First-principles data

(110)-oriented orthorhombic Ag2ZnF5 surface in Cmcm, no. 63, 8.0-Å-thick slab by r2SCAN -> mean distance to the nearest neighbour 2.035 Å, distance between the film's outermost nuclei 6.361 Å, shortest distance between two atoms 1.947 Å
tetragonal BaCuCrAs2 in I-4m2, no. 119 by r2SCAN -> net magnetic moment 0.60 μB/atom